Calculated properties

r2SCAN run on monoclinic HfO2 (P21/c), P on O's site, charge +1, on the O site with 3 Hf at 2.04 to 2.14 Å, atom: Hf with 6 O at 2.04 to 2.23 Å and 1 P at 2.48 Å, 2.3 Å from the defect finished: Bader charge of Hf (ground state) = 2.48 e, change in the Bader charge of Hf (from the perfect crystal) = -0.17 e